First-principles data

Crystal  Symmetry  Theory  Remark  Formation energy per atom [eV per atom]  experimental value
Sc8Te3S  I4mm  PET-MAD-S 1.6 (machine-learned potential)  -  -0.95  -
Co6 Fe2 Sc3 Zr5  C2, monoclinic  GGA-PBEsol  doubtful: it relaxed to a cell whose proportions differ from the given one's by over 8%  -0.32  -
Ag1 Pt2 Se3  P-3m1, trigonal  HSE06 hybrid DFT  -  -0.44  -
K2 Nb1 O6 Ta1  Fm-3m, cubic  GGA-PBEsol  -  -2.67  -
Ni1 Rb2 S2  Immm, orthorhombic  HSE06 hybrid DFT  -  -1.00  -
Y2PdGe  Amm2  HSE06 hybrid DFT  doubtful: it includes the strain energy of another functional's geometry  -1.05  -
Cr2 N1 Rh1  R3m, rhombohedral  SCAN+rVV10  doubtful: it includes the strain energy of another functional's geometry  -0.20  -
Bi2 O6 Pb1 Sn1  R3, rhombohedral  GGA-PBEsol  -  -1.34  -
Hf1 Ir1 Mn1 Rh1  F-43m, cubic  MACE-MPA-0 (machine-learned potential)  -  -0.68  -
Ba1 Pd4 Sr3 Te4  C2, monoclinic  GGA-PBEsol  -  -1.13  -
Bi1 N2 S1 Ti4  P-6m2, hexagonal  PET-OMAD-S (machine-learned potential)  -  -1.41  -
Ni2 Pt1 S3 Te3  R3, rhombohedral  SOGGA11  doubtful: it includes the strain energy of another functional's geometry  -0.21  -
In3 Ti4  P63/m, hexagonal  r2SCAN+D3(BJ)-ATM  doubtful: it includes the strain energy of another functional's geometry  -0.16  -
BaSnO3  R-3c  r2SCAN meta-GGA  -  -2.45  -
C1 Mo1 Ti1  R3m, rhombohedral  MS-PBEl  doubtful: it includes the strain energy of another functional's geometry  -0.40  -
I2 Rb1 Tl1  R3m, rhombohedral  r2SCAN meta-GGA  -  -1.34  -
Ru1 Si1 Ta1  P21/m, monoclinic  MACE-MPA-0 (machine-learned potential)  -  -0.65  -
Be2 P2 Sr1  I4/mmm, tetragonal  HSE06 hybrid DFT  -  -0.81  -
TiCu3AgAl  Amm2  RPA@r2SCAN  -  -0.11  -
zirconium dioxide  P4/nbm, tetragonal  r2SCAN meta-GGA  -  -3.71  ZrO2 (monoclinic, P21/c): formation enthalpy = -1100.6 kJ/mol (298 K)
Au4 Ba2 Ge1 S4 Se4 Si1  P2, monoclinic  GGA-PBEsol  -  -0.75  -
PbSn4SeTe4  I4/mmm  rev-vdW-DF2  doubtful: it includes the strain energy of another functional's geometry  -0.36  -
As1 B4 Ga2 Sb5  Pmm2, orthorhombic  PET-OMAD-S (machine-learned potential)  -  0.27  -
ZrTa2NbN4  P-6m2  HSE06 hybrid DFT  doubtful: it includes the strain energy of another functional's geometry  -1.35  -
Co1 Mn2 Ni1  C2/m, monoclinic  BLYP  doubtful: it includes the strain energy of another functional's geometry  0.09  -
Na1 S1 Se1 Y1  R3m, rhombohedral  DFT-LDA  doubtful: it includes the strain energy of another functional's geometry  -1.95  -
Co1 Cu2 Ni1  R-3m, rhombohedral  r2SCAN meta-GGA  doubtful: it includes the strain energy of another functional's geometry  0.07  -
Au9 Bi2 In3 Sb1  R3, rhombohedral  WC  doubtful: it includes the strain energy of another functional's geometry  0.02  -
Mg1 Nb3 O8  Cm, monoclinic  r2SCAN meta-GGA  -  -2.89  -
Ge1 S2 Sc3  P-3m1, trigonal  r2SCAN meta-GGA  -  -1.75  -
Cu2 P2 U1  P-3m1, trigonal  GGA-PBEsol  doubtful  -0.52  -
Hf2N  P-3m1  OFR2  doubtful: it includes the strain energy of another functional's geometry  -1.42  -